First-principles data

aqueous species ScF5(H2O)²⁻, geometry: octahedral, multiplicity: 1
functional: B3LYP-D4/C-PCM with 12 explicit outer waters
av. Sc–F bond distance: 2.026 angstrom
average scandium–water bond length: 2.189 angstrom
number of solute–H···OH₂ hydrogen bonds to the outer waters: 2
number of hydrogen bonds accepted from outer-sphere water molecules: 9